We ran r2SCAN+rVV10 on VSSe (space group P-6m2) (+2% (0001) biaxial strain) and found that its net spin moment is 0.3 Bohr magnetons per atom.